DFT results

compound, symmetry, case, theory, remark, result
monoclinic Ga2O3, -, "strontium substituting for gallium, Ga site surrounded by 6 O atoms averaging 2.00 Å away, m_tot(q = 0) = 1 μB, m_tot(q = -1) = 0 μB", HSE06, the same atoms are lower as another defect; such values missed their lab check, luminescence band width at 0 K for capture of an electron by the defect with charge 0 0.61 eV
diamond cubic Si, -, "defect pair of a substitutional antimony dopant and a substitutional platinum dopant, total spin moment of 1 μB in the 0 charge state and 0 μB in the -1 charge state", HISS, the spin is unsure; such values missed their lab check, emission FWHM at 0 K for hole capture in charge state -1 0.12 eV
4H-SiC, No. 186, "defect pair of phosphorus substituting for carbon and arsenic substituting for silicon, at the h site of C and the k site of Si, spin moment 1 μB in charge state +1 and 0 μB in charge state 0", HISS, one charge is never the lowest (negative U); the same atoms are lower as another defect; such values missed their lab check, emission FWHM at 0 K for hole capture in charge state 0 0.44 eV
HfZrO4, Pc, "vacancy of O next to a vacancy of Zr, on the O site with 1 Hf + 2 Zr neighbours at a mean 2.11 Å, net spin 0 μB at charge -2 and 1 μB at charge -3", DD-r2SCAN, the host also self-traps holes; such values missed their lab check, emission FWHM at 0 K for hole capture in charge state -3 0.53 eV
sapphire (Al2O3), -, "tellurium substituting for oxygen, M_tot = 1 μ_B at q = +5, M_tot = 0 μ_B at q = +4, metastable state at q = +4", HSE06, it has rearranged away from the named sites; an unsure charge correction; such values missed their lab check, luminescence band width at 0 K for capture of an electron by the defect with charge +5 0.62 eV
wurtzite AlN, P63mc, "Au on Al's site, net spin 1 μB at charge -1 and 0 μB at charge -2", DD-r2SCAN, such values missed their lab check, luminescence band width at 0 K for capture of an electron by the defect with charge -1 0.44 eV
monoclinic ZrO2, P21/c, "Tc on Zr's site, net spin 0 μB at charge +3 and 1 μB at charge +2", DD-r2SCAN, such values missed their lab check, luminescence band width at 0 K for capture of an electron by the defect with charge +3 0.54 eV